| compound | symmetry | theory | result |
|---|---|---|---|
| SnHfS$_2$Se$_2$ | No. 12 | vdW-DF3-opt2 | atomic volume 24.3 Å3/atom |
| Al$_3$Rh | No. 194 | DFT (PBEsol) | K$_0$ 145 GPa |